Calculated properties

Q³ α-cristobalite SiO₂(101) surface (4.9 SiOH nm⁻²), band of the Si-O stretch of OH bonded to Si (mixed with the motion of the slab's own bonds; bend of OH bonded to Si; 7 modes per cell) at the reacting site after the step Sn-O-H* + HfCl4 → Sn-O-HfCl3* + HCl (earlier: SnCl4 binds at O-H and loses Cl as HCl, then H2O replaces the grafted group's Cl with OH, releasing HCl (three times)), 1.6 nm² supercell / DFT-PBEsol (remark: such values missed their lab check in r2SCAN+rVV10; the product may have lower forms) / intensity-weighted mean harmonic frequency 946 1/cm